Computed values

[rev-vdW-DF2] hydroxylated (101) face of α-cristobalite SiO2 with 4.9 OH nm⁻² present as single silanols, band of the symmetric Si-Cl stretch of Cl bonded to Si (one mode per cell) at the reacting site after the step O-SiMe3* + Si2Cl6 → O-Si(SiCl3)Cl2* + SiMe3Cl (earlier: SiMe3(NMe2) binds at O-H and loses NMe2 as HNMe2; SiCl3 = trichlorosilyl), 1.6 nm² supercell (remark: such values missed their lab check in r2SCAN+rVV10; the product may have lower forms; less sure, as it couples to atoms that were held): wave number (harmonic) = 454 cm-1
[HSE06 at r2SCAN's lattice] monoclinic InGaZnO4 (P2/m, no. 10), substitutional aluminum impurity at the gallium site paired with a vacant gallium site (Al_Ga–Va_Ga), Ga and Zn ordered in rows, charge -3, C1 symmetry, local vibrational mode: the highest of 2 found about its light atoms, mainly a stretch of O-Al (remark: its lab check passed, but had no case like this): wave number within the harmonic approximation = 822 cm-1
[r2SCAN+rVV10] otherwise H-covered Si(110), band of the twist of SiH2 bonded to Cl and Ge (one mode per cell) at the reacting site after the step SiH2Cl2(g) → SiH2Cl* + Cl* (at two bonded surface atoms (bare Si and bare Ge)), 1.3 nm² cell (remark: the product may have lower forms): wave number (harmonic) = 709 cm-1, vibrational wavenumber in the harmonic approximation with hydrogen exchanged for deuterium = 505 cm-1